Computed values

DFT-PBEsol run on hcp Cu(0001), slab thickness = 4.1 Å finished: surface formation energy = 1.60 J m-2; vs observed: Cu (Fm-3m): mean surface energy 1.7 J/m² (approximate, solid-vapour)
DFT-PBE run on PtNiGeSi in P21/m finished: volume per atom = 14.6 Å³/atom
DFT (LDA) run on Al2In2AsSb3 in Pm, Ge incorporated on the As sublattice (site 1 of 2), 1 in every 4 substituted (remark: doubtful: it includes the strain energy of another functional's geometry) finished: substitution energy E_sub = 1.10 eV
DFT-PBEsol run on ZnSiO3(100) in C2/m, slab thickness = 17.6 Å finished: valence band maximum below the vacuum level = 6.32 eV